Calculated properties

SrAgSF (P4/nmm) / r²SCAN / K/μ: 2.04 / longitudinal speed of sound: 4.44 km/s / shear-wave speed cs: 2.42 km/s / average sound speed v_avg: 2.70 km/s / θD: 302 K / minimal lattice thermal conductivity (k_min): 0.73 W m-1 K-1